First-principles data

## Ta2Al5Co [Cmmm]
r2SCAN meta-GGA results
remark: not the ground state
avg. distance from Co to its 12 NNs: 2.787 Å

## In2Cu2NiCo3 [No. 69]
r2SCAN meta-GGA results
avg. distance from Co to its 12 NNs: 2.672 Å